Simulation summary

Compound  System  Method  Remark  Result
[Fe(C₆H₅O)(H₂O)₅]²⁺ complex in water  octahedral, sextet, ligand bound by 1 phenolic O; ligand, in any protonation state: phenolate  B3LYP-D4/C-PCM with 12 explicit outer waters  a ligand is largely a radical, so the oxidation state is only formal  mean bond length from Fe to the ligand's phenolic O 1.865 Å; mean bond length from Fe to water 2.119 Å; number of hydrogen bonds donated to the outer waters 10; number of hydrogen bonds accepted from the outer waters 3
[Fe(C₆H₅O₂)(H₂O)₄]²⁺ complex in water  octahedral, sextet, ligand bound by 1 phenolic O and 1 phenolic OH, protonated at coordinated phenolic O; ligand, in any protonation state: catecholate  B3LYP-D4/C-PCM with 12 explicit outer waters  a ligand is largely a radical, so the oxidation state is only formal  mean bond length from Fe to the ligand's phenolic O 1.975 Å; mean bond length from Fe to the ligand's phenolic OH 2.134 Å; mean bond length from Fe to water 2.119 Å; number of hydrogen bonds donated to the outer waters 9; number of hydrogen bonds accepted from the outer waters 4